DFT results

Crystal	Space group	System	Method	Remark	Result
MgLaAu2Zn2	P-3m1	(10-10) surface, 11.6 Å film	r²SCAN	-	work function 4.2 eV
Nb₂Ru₃Al (110) surface	P4/mmm, tetragonal	8.8 Å film	GGA-PBEsol	doubtful	density of states within about 0.2 eV of the Fermi level 0.532 states/eV per atom
CdCN₂	R3̄m, rhombohedral	Mn-for-Cd substitution, 6.25% Mn	r²SCAN	-	net spin moment of the cell 5 μB; largest spin moment on one atom 4.411 μB
La₂YO₃	P3̄m1, trigonal	neutral Y-on-La antisite, 24-atom cell, from the pure elements	GGA-PBEsol	-	defect formation energy 0.2 eV
Ca₃PdGa₃Ge₂	P31m, trigonal	Sn-for-Ge substitution, 1 in 6	SOGGA	-	substitution energy 0.3 eV
ordered Cd₀.₅Hg₀.₅S	Pmc2₁, orthorhombic	-	HSE	-	calculated smallest direct gap 1.266 eV
Y₂IrGa₃	P6₃/mmc, hexagonal	Si-for-Ga substitution, 1 in 18	HSE	-	density of states within about 0.4 eV of the Fermi level 0.403 states/eV per atom
Nb₃Ru₅B₂	P4/mbm, tetragonal	-	r²SCAN	-	density of states within about 0.4 eV of the Fermi level 0.257 states/eV per atom